Formula & Case & Method & Remark & Initial-state average ICOHP of the back bonds to Hf left unbroken, for surface O that gains 1 added H neighbours [eV] & Average O-Hf back-bond ICOHP after surface modification (unbroken bonds, surface O with 1 added H) [eV] \\
\hline
a rearranged form of bare monoclinic HfO2(001), after adsorbing 5.7 HCl per nm² & 1.05 nm² cell & r2SCAN+rVV10 & a rebuilt layer, which a real surface needn't reach; from a provisional projection & -7.21 & -4.89 \\